Simulation summary

V2LaBaO5 [P4/mmm, no. 123] was studied in PBEsol (remark: doubtful), where its V/N equals 13 Å^3/atom.